Computed values

With r²SCAN, we obtain for Mg2NbIn4 [I4/mmm] a Nb 4d partial density of states at the Fermi level per eV per Nb atom of 1.21, an In 5s partial density of states at the Fermi level per eV per In atom of 0.072 and an In 5p partial density of states at the Fermi level per eV per In atom of 0.37.

Calculations on ZrNbTc2 [P4/mmm] with r²SCAN yield a Zr 4d partial density of states at the Fermi level per eV per Zr atom of 0.30, a Nb 4d partial density of states at the Fermi level per eV per Nb atom of 0.25 and a Tc 4d partial density of states at the Fermi level per eV per Tc atom of 0.90.